With revTPSS, we obtain for Ti5Al2C3 (space group R-3m) (+3% biaxial strain in the (0001) plane) a density of states within about 0.2 eV of the Fermi level of 0.314 states/eV per atom.
Calculations on HfZr2Nb2N5 (space group R3m) (at 12 GPa) with r2SCAN yield a density of states within about 0.2 eV of the Fermi level of 0.325 states/eV per atom.
With RPBE, we obtain for Mo2WTa (space group P2/m, monoclinic) a density of states within about 0.2 eV of the Fermi level of 0.419 states/eV per atom, a mean Fermi velocity of 7.239 10⁵ m/s, a shear modulus (Hill average) of 110.6 GPa, a Young's modulus (Hill average) of 289.4 GPa, a Poisson's ratio (Hill average) of 0.309 and a longitudinal speed of sound in a polycrystal of 5.374 km/s.
With PBEsol, we obtain for MoNbCSi (space group P3m1, trigonal) a density of states within about 0.2 eV of the Fermi level of 0.699 states/eV per atom, a mean Fermi velocity of 2.752 10⁵ m/s, a Drude plasma energy (mean over directions) of 3.651 eV, a Drude plasma energy (in the basal plane) of 3.592 eV, a Drude plasma energy (along c) of 3.766 eV and a resistivity times mean free path, ρλ (mean over directions) of 11.97 10⁻¹⁶ Ω m².
With TPSS, we obtain for NbHfN2 (space group P-6m2, hexagonal) (+1.5% equibiaxial strain in (0001), other strain components zero) a density of states within about 0.2 eV of the Fermi level of 0.385 states/eV per atom and a mean Fermi velocity of 4.320 10⁵ m/s.
With PBE, we obtain for Ni3Pt4Fe (space group P4mm, tetragonal) a density of states within about 0.2 eV of the Fermi level of 1.185 states/eV per atom, a spin polarisation near the Fermi level of -50.30 % and a largest spin moment on one atom of 3.081 μB.
With LDA, we obtain for Cu2KSe2 (space group I4/mmm, tetragonal) (at p = 1.5 GPa) a density of states within about 0.2 eV of the Fermi level of 0.555 states/eV per atom.
With PBE, we obtain for Tl3Gd (space group Pm-3m, cubic) (remark: doubtful) a density of states within about 0.2 eV of the Fermi level of 0.789 states/eV per atom and a spin polarisation near the Fermi level of -42.38 %.
With PBEsol, we obtain for Ga2HfCo2 (space group I4/mmm, tetragonal) (uniaxially strained by +1% along [001]) a density of states within about 0.2 eV of the Fermi level of 0.567 states/eV per atom, an energy relative to the unstrained cell of 0.628 meV/atom and a uniaxial stress, positive in tension of 1.355 GPa.
With PBEsol, we obtain for Al8ZrBa (space group C2/m, monoclinic) (uniaxially strained by +1.2% along [010]) a density of states within about 0.2 eV of the Fermi level of 0.399 states/eV per atom and a uniaxial stress, positive in tension of 0.880 GPa.
Calculations on Ni2IrSi6 (space group Immm, orthorhombic) with PBEsol yield a density of states within about 0.2 eV of the Fermi level of 0.158 states/eV per atom.
With PBEsol, we obtain for ordered Sn0.25Ge0.75 (space group R3m, rhombohedral) ([11-20] axis strained by -1.5%, remaining dimensions unchanged) a density of states within about 0.2 eV of the Fermi level of 0.062 states/eV per atom, an energy relative to the unstrained cell of 2.097 meV/atom and a uniaxial stress, positive in tension of -1.676 GPa.
With SCAN, we obtain for Ni6FeMn (space group P4/mmm, tetragonal) a density of states within about 0.2 eV of the Fermi level of 0.441 states/eV per atom, a spin polarisation near the Fermi level of -30.68 % and a largest spin moment on one atom of 3.612 μB.
Calculations on Pd3Sn (space group P-6m2) (-1.2% biaxial strain in the (0001) plane) with LDA yield a density of states within about 0.2 eV of the Fermi level of 0.718 states/eV per atom, a mean Fermi velocity of 3.841 10⁵ m/s, an energy relative to the unstrained cell of 2.175 meV/atom and a mean in-plane stress, positive in tension of -1.751 GPa.
Calculations on Ni5Y (space group P6/mmm, hexagonal) (+1% isotropic strain within the (0001) plane) with PBE yield a density of states within about 0.2 eV of the Fermi level of 0.986 states/eV per atom, a spin polarisation near the Fermi level of -27.66 % and a largest spin moment on one atom of 0.349 μB.
With SCAN, we obtain for TiMo3N4 (space group P2/m) a density of states within about 0.2 eV of the Fermi level of 0.414 states/eV per atom.